{"compound": "Ta3LaO9", "space_group": "P21/m", "system": "La–Ta exchange defect, charge: 0", "method": "r²SCAN", "swap energy ΔE_swap for two nearby atoms [eV]": 5.00}
{"compound": "Ag3CuIn4Te8", "space_group": "P-4", "system": "Ag and Cu on each other's sites, charge: 0", "method": "r2SCAN+rVV10", "swap energy ΔE_swap for two nearby atoms [eV]": -0.06}